{"compound": "La3RhPd", "space_group": "P21/c", "method": "r²SCAN", "shear modulus [GPa]": 12, "Young's modulus [GPa]": 34}